[PET-OMat-S (machine-learned potential)] L12 Fe3Pt (space group Pm-3m), W substituting for Pt, 1 in 8: substitution energy = 1.44 eV
[HSE06 hybrid DFT] Ge1 Pd1 Pt1 (space group P4/nmm), (100) slab, 5.7 Å slab (remark: doubtful: it includes the strain energy of another functional's geometry): surface energy = 1.40 J/m2
[SOGGA] ScZrRuFe (space group F-43m), Ta substituting for Zr, 1 in 8 (remark: doubtful): density of states within about 0.4 eV of the Fermi level = 0.826 states/eV per atom
[PET-OMat-S (machine-learned potential)] Al3 B2 Ru4 (space group P4/mmm), Ge(Al) (next to 2 Al, 4 B and 8 Ru), 1 in every 12 substituted: substitution energy = 2.15 eV
[AM05] yttrium hexaboride (YB6) (space group Pm-3m), Pb(Y), 1 in every 8 substituted (remark: doubtful: it includes the strain energy of another functional's geometry): substitution energy = 4.08 eV
[HSE06 hybrid DFT] KRhF6 (space group R-3), (11-20) surface, 7.5 Å film: computed band gap = 2.13 eV
[DFT (PBEsol)] Cu1 In1 Se3 Sr1 (space group P2_1/m), (010) slab, 8.1 Å slab: ionization potential = 5.00 eV
[DFT-LDA] Mo2 Se4 Te2 W1 (space group Cm), two-dimensional crystal, 1-layer slab: hole mass (harmonic mean over directions) = 0.653 m_e